Computed values

compound  space group  case  theory  remark  defect formation enthalpy ΔH_f [eV]
Ge4Si11C  Pm, #6  neutral point defect V_Si (site 3 of 11), 32-atom supercell, elemental reference states  GGA-PBEsol  -  2.58
Sc3Rh7P4  C2/m, #12  neutral point defect V_P (5-fold site), 28-atom supercell, elemental reference states  PET-MAD-S 1.6 (machine-learned potential)  -  3.85
Li2SrSe2  P-3m1, #164  neutral point defect V_Sr, 30-atom supercell, elemental reference states  vdW-DF2  doubtful: it includes the strain energy of another functional's geometry  6.43
Y3In4  R-3, #148  neutral point defect V_Y, 28-atom cell, Y-rich growth conditions  MACE-MPA-0 (machine-learned potential)  -  1.51
Mg2PdO4  Imma, #74  neutral point defect V_Mg (4-fold site), 56-atom supercell, elemental reference states  HSE  doubtful: it includes the strain energy of another functional's geometry  8.79
In2NP  P3m1, #156  neutral point defect V_P (site 1 of 2), 32-atom supercell, elemental reference states  GGA-PBEsol  -  0.94
InGa6AlP8  P1, #1  neutral point defect V_P (site 6 of 8), 32-atom supercell, elemental reference states  MACE-MPA-0 (machine-learned potential)  -  1.47
TaW3S4Se4  Pmm2, #25  neutral point defect Se_S (next to 1 Ta and 2 W), 24-atom supercell, elemental reference states  rev-vdW-DF2  -  0.63
Ti2FeAl3  P63/mmc, #194  neutral point defect V_Ti, 36-atom supercell, elemental reference states  SOGGA  doubtful: it includes the strain energy of another functional's geometry  2.82
RhPoBr  -  neutral Po vacancy in a sheet, 36-atom cell, from the pure elements  GGA-PBEsol  -  2.74
gamma-lead tetragermanate  -  neutral point defect Pb_Ge (site 2 of 3), 28-atom supercell, elemental reference states  MACE-MPA-0 (machine-learned potential)  -  3.27
Cd5S2Se3  I-4m2, #119  neutral point defect V_Cd (next to 4 Se), 30-atom supercell, elemental reference states  vdW-DF2  doubtful: it includes the strain energy of another functional's geometry  2.46
Ti2CoAl2  I4mm  neutral Al vacancy (4-fold site), 25-atom cell, from the pure elements  PET-OMat-S (machine-learned potential)  -  2.89
Li2PdBr6  P-31m, #162  neutral point defect Br_Li, 27-atom supercell, elemental reference states  PET-OMat-S+D3(BJ) (machine-learned potential)  -  4.96
CuIrCl6  C2/m  neutral Ir vacancy, 32-atom cell, from the pure elements  PET-OMat-S (machine-learned potential)  doubtful: it includes the strain energy of another functional's geometry  3.88
MgSc6Cu5  Cmmm, #65  neutral point defect V_Cu (site 3 of 3), 36-atom supercell, elemental reference states  r²SCAN  -  1.14
PdCoO2 delafossite  -  neutral point defect C_i, 28-atom supercell, elemental reference states  r²SCAN  -  3.75
RhB  P63/mmc  neutral Rh vacancy, 32-atom cell, B-rich  r²SCAN  -  2.12
Ta5NbW3Ru3  Pm, #6  neutral point defect V_W (site 3 of 3), 24-atom supercell, elemental reference states  GGA-PBEsol  -  2.59
La6Sb3As2Te  C2/m, #12  neutral point defect V_La (next to 3 As and 3 Sb), 36-atom supercell, elemental reference states  PET-OMAD-S (machine-learned potential)  -  3.47
PtSeTe  P3m1, #156  neutral point defect V_Te (site 1 of 5), 45-atom supercell, elemental reference states  optPBE-vdW  doubtful: it includes the strain energy of another functional's geometry  1.33
Ta2Nb5  I4/mmm, #139  neutral point defect V_Nb (site 3 of 3), 35-atom cell, Nb-rich growth conditions  HSE  doubtful: it includes the strain energy of another functional's geometry  3.04
YCu2Ga2  I4/mmm, #139  neutral point defect V_Y, 25-atom supercell, elemental reference states  TM  doubtful: it includes the strain energy of another functional's geometry  4.92
Sc3InN4  Cmmm, #65  neutral point defect V_Sc (site 2 of 3), 32-atom supercell, elemental reference states  r²SCAN  -  9.83